DFT results

Compound & Case & Functional & Remark & Result \\
\hline
Al(Me-amd)(CH3)2 adsorbed on Ru(0001) & Me-amd: N,N'-dimethylacetamidinate & r2SCAN+rVV10//rev-vdW-DF2 & the same calculation in rev-vdW-DF2 missed its lab check; a bond is so stretched that an adsorbate may be little more than its pieces; some starts fell apart, so it may be short-lived & adsorbate binding energy (negative = attractive) -3.17 eV; formation energy w.r.t. Al(s) + CH₄(g) + NH₃(g) + H₂(g) 2.08 eV \\
SiMe3(NHSiMe3) adsorbed on bare RuAl(110) & associative (non-dissociative) adsorption at 1.00 nm⁻² & vdW-DF2 & the same calculation in r2SCAN+rVV10 missed its lab check; at best metastable, as a reacted form is lower in r2SCAN+rVV10 & electronic adsorption energy ΔE_ads, exothermic negative -0.76 eV \\